crystal; symmetry; system; functional; remark; result
strontium hafnium oxide (SrHfO3); Pnma, No. 62; Co on the Hf site (CoHf); r2SCAN with HSE06 band edges; -; "ε(0/-) − Ev 1.80 eV; Ec − ε(0/-) 4.05 eV; ε(-/2-) − Ev 2.96 eV; Ec − ε(-/2-) 2.90 eV; ε(2-/3-) − Ev 5.22 eV; Ec − ε(2-/3-) 0.63 eV"
PbB4O7; Pmn21, No. 31; O vacancy defect (VO), 2a position with (x, y, z) = (0, 0.76, 0.39); DFT-HSE06; further charges may be stable; "ε(2+/0) − Ev 3.66 eV; Ec − ε(2+/0) 1.96 eV"
lapieite (CuNiSbS3); -; Fe on the Ni site (FeNi); DFT-HSE06; -; "ε(+/0) − Ev 0.48 eV; Ec − ε(+/0) 0.94 eV; ε(0/-) − Ev 1.20 eV; Ec − ε(0/-) 0.23 eV"
spinel ZnRh2O4; -; O self-interstitial (O_i); DD-RSH-CAM; further charges may be stable; "ε(0/-) − Ev 3.04 eV; Ec − ε(0/-) 0.65 eV; ε(-/2-) − Ev 3.64 eV; Ec − ε(-/2-) 0.05 eV"
monoclinic ZnAs2; -; Te on the As site (TeAs), 4e (0.39, 0.58, 0.72); DFT-HSE06; -; "ε(+/0) − Ev 0.71 eV; Ec − ε(+/0) 0.20 eV; ε(0/-) − Ev 0.88 eV; Ec − ε(0/-) 0.04 eV"
C15H15NO8; P-1, No. 2; N vacancy defect (VN); DD-RSH-CAM; -; "ε(0/-) − Ev 4.53 eV; Ec − ε(0/-) 0.83 eV"
CaAgBi; P63mc; Ag vacancy; DFT-HSE06; -; "ε(0/-) − Ev 0.00 eV; Ec − ε(0/-) 0.13 eV"
BaCuSi2P3; P21/m; Si vacancy; DFT-HSE06; further charges may be stable; "ε(2+/0) − Ev 0.26 eV; Ec − ε(2+/0) 0.87 eV"
Ba2CaTeO6; Fm-3m; interstitial H; DFT-HSE06; -; "ε(+/-) − Ev 3.87 eV; Ec − ε(+/-) 1.36 eV"
Ba(PF6)F; P-1, No. 2; Ba self-interstitial (Ba_i); DD-RSH-CAM; further charges may be stable; "ε(2+/0) − Ev 7.51 eV; Ec − ε(2+/0) 5.29 eV"
magnesium zinc telluride (MgZn2Te3); Cc, No. 9; antisite Zn on the Te sublattice (ZnTe), 4a position with (x, y, z) = (0.37, 0.24, 0.63); r2SCAN+rVV10 with HSE06 band edges; -; "ε(2+/+) − Ev 0.84 eV; Ec − ε(2+/+) 1.75 eV; ε(+/0) − Ev 0.95 eV; Ec − ε(+/0) 1.63 eV; ε(0/-) − Ev 1.62 eV; Ec − ε(0/-) 0.96 eV"
ε-Bi2O3; Pccn, No. 56; H at an interstitial site (H_i); DFT-HSE06; -; "ε(+/-) − Ev 2.88 eV; Ec − ε(+/-) 0.39 eV"
sapphire (Al2O3); -; pair made of Ga on the Al site and Zn on the Al site (GaAl–ZnAl); DFT-HSE06; -; "ε(+/0) − Ev 0.60 eV; Ec − ε(+/0) 7.51 eV; ε(0/-) − Ev 1.02 eV; Ec − ε(0/-) 7.09 eV"
MgSiAsP; I212121; Nb on Si's site; DFT-HSE06; -; "ε(+/0) − Ev 0.76 eV; Ec − ε(+/0) 1.13 eV; ε(0/-) − Ev 1.72 eV; Ec − ε(0/-) 0.17 eV"
Zn3P2S8; P-4n2; S on Zn's site, site 4h at 0 0.5 0.02; DFT-HSE06; -; "ε(+/0) − Ev 0.18 eV; Ec − ε(+/0) 3.28 eV; ε(0/-) − Ev 1.65 eV; Ec − ε(0/-) 1.81 eV; ε(-/2-) − Ev 1.86 eV; Ec − ε(-/2-) 1.60 eV"
In(SeO3)(OH); P-1, No. 2; Ni on the In site (NiIn), 2i site at (0.11, 0.02, 0.19); r2SCAN with HSE06 band edges; further charges may be stable; "ε(+/0) − Ev 1.07 eV; Ec − ε(+/0) 4.09 eV; ε(0/-) − Ev 1.73 eV; Ec − ε(0/-) 3.44 eV"